Calculated properties

(100) lanthanum monogermanide surface [Cmcm, orthorhombic], 11.3 Å thick by r2SCAN → γ_surf 1.31 J m⁻²
AgIn2AsSe2 [I-4m2], (100) surface, 10.7 Å film by GAM → γ_surf 0.36 J m⁻²
(001) ZrVSb surface [I4/mmm, tetragonal], 14.3 Å thick by HSE06 (remark: doubtful: it includes the strain energy of another functional's geometry) → γ_surf 1.13 J m⁻²
(110) MgZrIrAl surface [F-43m, cubic], 6.8 Å thick by PBEsol → γ_surf 1.69 J m⁻²
(11-20) CoPtNiSi3 surface [R3m, rhombohedral], 7.4 Å thick by r2SCAN+rVV10 (remark: doubtful: the cells may differ in a second way, such as a distortion that only some of them made, so their differences needn't come from the stated change) → γ_surf 1.94 J m⁻²
YFeGe2 [R-3m], (11-20) surface, 8.0 Å film by r2SCAN (remark: not the ground state; doubtful) → γ_surf 1.12 J m⁻²
(11-20) CuGeAsS surface [R3m, rhombohedral], 9.6 Å thick by r2SCAN+SOC (remark: doubtful: it includes the strain energy of another functional's geometry) → γ_surf 0.63 J m⁻²
antifluorite Li2S [Fm-3m], (110) surface, 8.0 Å film by vdW-DF (remark: doubtful: it includes the strain energy of another functional's geometry) → γ_surf 0.67 J m⁻²
CoNiCuAl3 [P4mm], (110) surface, 6.1 Å film by PBEsol → γ_surf 1.82 J m⁻²
(100) K2CdSnS4 surface [I-4, tetragonal], 10.9 Å thick by r2SCAN → γ_surf 0.29 J m⁻²
(110) RbUAuSe3 surface [Cmcm, orthorhombic], 11.9 Å thick by r2SCAN (remark: doubtful: it includes the strain energy of another functional's geometry) → γ_surf 0.45 J m⁻²
(100) InAl8 surface [I4/mmm, tetragonal], 4.4 Å thick by PBEsol → γ_surf 1.10 J m⁻²
(11-20) BaPtZn surface [P-6m2, hexagonal], 17.5 Å thick by MACE-MPA-0 (machine-learned potential) → γ_surf 0.63 J m⁻²
(11-20) Cr4AlGeC2 surface [P-6m2, hexagonal], 7.1 Å thick by r2SCAN (remark: doubtful: the reference from which the result counts may be unsound) → γ_surf 1.66 J m⁻²
(0001) VIr3 surface [P63/mmc, hexagonal], 6.5 Å thick by r2SCAN+SOC → γ_surf 2.76 J m⁻²
Sc6GeTe5 [C2/m], (010) surface, 18.3 Å film by r2SCAN → γ_surf 0.64 J m⁻²
(10-11) MgCu6Zn6 surface [P6/mmm, hexagonal], 3.8 Å thick by PBEsol → γ_surf 1.38 J m⁻²
(010) Ag5In4 surface [P-1, triclinic], 9.1 Å thick by PBEsol → γ_surf 0.78 J m⁻²
(100) FeIr2Pt surface [I-4m2, tetragonal], 7.6 Å thick by PBEsol → γ_surf 2.84 J m⁻²
(100) AgZnVO4 surface [I-4, tetragonal], 5.1 Å thick by PBEsol → γ_surf 0.47 J m⁻²
La2STe2 [Cmc21], (010) surface, 8.8 Å film by PET-MAD-S 1.6 (machine-learned potential) → γ_surf 0.82 J m⁻²
(010) Rh5Sn surface [Cmmm, orthorhombic], 17.4 Å thick by SevenNet-l3i5 (machine-learned potential) → γ_surf 2.18 J m⁻²
(100) Ba4SbI5 surface [C2/m, monoclinic], 10.1 Å thick by optPBE-vdW (remark: doubtful: it includes the strain energy of another functional's geometry) → γ_surf 0.17 J m⁻²
(110) YTi2Co3 surface [P4/mmm, tetragonal], 6.3 Å thick by HSE06 (remark: doubtful: it includes the strain energy of another functional's geometry) → γ_surf 1.89 J m⁻²
(001) Pt5Cu6Zn surface [Immm, orthorhombic], 17.1 Å thick by PET-OMat-S (machine-learned potential) → γ_surf 1.70 J m⁻²
(10-10) MgHfN2 surface [R-3m, rhombohedral], 4.6 Å thick by r2SCAN (remark: doubtful: it includes the strain energy of another functional's geometry) → γ_surf 3.35 J m⁻²
(11-20) AgInSeTe surface [R3m, rhombohedral], 8.9 Å thick by BEEF-vdW (remark: doubtful: it includes the strain energy of another functional's geometry) → γ_surf 0.14 J m⁻²
(100) ZrIn2Al surface [I4/mmm, tetragonal], 6.2 Å thick by LDA (remark: doubtful: it includes the strain energy of another functional's geometry) → γ_surf 1.58 J m⁻²
(010) sodium carbide surface [Immm, orthorhombic], 8.1 Å thick by SevenNet-0 (machine-learned potential) → γ_surf 0.52 J m⁻²
Al2AsBi [I-42d], (110) surface, 10.6 Å film by PET-OMAD-S (machine-learned potential) → γ_surf 0.56 J m⁻²
(001) ScGa2AlO6 surface [C2/c, monoclinic], 5.2 Å thick by MACE-MPA-0 (machine-learned potential) → γ_surf 1.00 J m⁻²
(11-20) potassium hexahydridosilicate surface [P-3m1, trigonal], 7.9 Å thick by LDA (remark: doubtful: it includes the strain energy of another functional's geometry) → γ_surf 0.50 J m⁻²